Calculated properties

Compound & Space group & Functional & Remark & Formation energy [eV/atom] & lab value \\
\hline
orthorhombic In$_3$Al$_2$P$_2$As$_3$ & No. 44 & LAK & doubtful: it includes the strain energy of another functional's geometry & -0.50 & - \\
trigonal barium calcium iron oxide Ba$_3$CaFe$_2$O$_9$ & No. 164 & AM05 & not the ground state; doubtful: it includes the strain energy of another functional's geometry & -2.31 & - \\
orthorhombic In$_3$AlP$_3$As & No. 38 & PBEsol & - & -0.28 & - \\
Sc6AsPS4 & C2/m & r2SCAN+rVV10 & - & -2.07 & - \\
CaMg5P4 & P-3m1 & PBEsol & - & -0.81 & - \\
rhombohedral tantalum aluminum carbide Ta$_2$AlC & No. 160 & r²SCAN & - & -0.61 & - \\
trigonal BAl$_5$N$_4$P$_2$ & No. 156 & MS1 & doubtful: it includes the strain energy of another functional's geometry & -0.98 & - \\
monoclinic Ag$_2$PbSnS$_2$Se$_2$ & No. 5 & SevenNet-0 (machine-learned potential) & - & -0.30 & - \\
tetragonal KCdI$_2$Br & No. 123 & rSCAN & - & -1.24 & - \\
orthorhombic titanium aluminum niobium oxide TiAlNb$_2$O$_8$ & No. 21 & vdW-DF2 & - & -3.08 & - \\
ScTaTiFe3 & I4/mmm & LDA & doubtful: it includes the strain energy of another functional's geometry & -0.39 & - \\
Pt3Se4TeS & Cm & optB88-vdW & - & -0.39 & - \\
orthorhombic BaAg$_2$SiTe$_4$ & No. 23 & r²SCAN & - & -0.64 & - \\
orthorhombic vanadium gallium nitride V$_3$GaN & No. 63 & optPBE-vdW & - & -0.71 & - \\
monoclinic CsHS & No. 11 & r2SCAN+D3(BJ)-ATM & - & -0.98 & CsHS (Pm-3m): formation enthalpy -263 kJ/mol (298 K) \\
orthorhombic Na$_2$InBi intermetallic & No. 63 & HSE06 & - & -0.22 & - \\